With r2SCAN, we obtain for ZrAgGa2 (space group P4/mmm, tetragonal) a dNN(Ag–Ga) of 2.89 angstrom and a dNN(Zr–Ga) of 2.89 angstrom. Experimentally, Ca3P2 (trigonal, R3m) has a density of 2.51 g/cm³. Calculations on Ca3P2 (space group C2/m, monoclinic) with r²SCAN+rVV10 yield a G of 23.7 GPa, a Young's modulus of 60.4 GPa, a lateral contraction ratio ν of 0.27, a D_calc of 2.25 g/cc, a bulk modulus under hydrostatic loading of 42.1 GPa and an AU of 1.1. Calculations on C20H36Cl2CuN12O8 (space group P-1, triclinic) with r²SCAN+rVV10 shifted to the HSE06 gap yield a photon energy at which the direct absorption coefficient reaches 1 μm⁻¹ of 5.03 eV, a calculated excess of the optical onset over the energy gap of 1.43 eV, a photon energy at which the direct absorption coefficient reaches 10 μm⁻¹ of 5.37 eV, an α_dir(589 nm) of 0.00 per μm and a photovoltaic efficiency limit of a 0.5 μm film from direct optical transitions of 0.2 %. Calculations on PtGa2Al6 (space group Immm) with r2SCAN yield a spectral reflectance R(λ) at 450 nm of 70 %, a spectral reflectance R(λ) at 550 nm of 58 %, a spectral reflectance R(λ) at 633 nm of 51 % and a spectral reflectance R(λ) at 650 nm of 50 %. Calculations on Sc4Ir2Al (space group R-3m, rhombohedral) with r2SCAN yield an interband contribution to ε2 at 3 eV of 13 and an interband contribution to ε2 at 5 eV of 9.9. Calculations on VRhPt (space group Cmcm, orthorhombic) with r2SCAN yield a G of 113 GPa, a Young's modulus of 296 GPa, a lateral contraction ratio ν of 0.32, a D_calc of 13.9 g/cc, a bulk modulus under hydrostatic loading of 268 GPa and an AU of 0.19. Calculations on C12H22CaO14 (space group C2, monoclinic) with r²SCAN+rVV10 yield an average Bader charge of Ca of 1.65 e, an average Bader charge of H of 0.31 e, an average Bader charge of C of 0.72 e and an average Bader charge of O of -1.22 e. Calculations on Pu3Br3Cl4 (space group I-43d, cubic) with r²SCAN+U yield an orbital-resolved DOS at EF for Pu 6d (eV⁻¹ per Pu atom) of 0.038, an orbital-resolved DOS at EF for Pu 5f (eV⁻¹ per Pu atom) of 3.91, an orbital-resolved DOS at EF for Br 4p (eV⁻¹ per Br atom) of 0.029 and an orbital-resolved DOS at EF for Cl 3p (eV⁻¹ per Cl atom) of 0.029.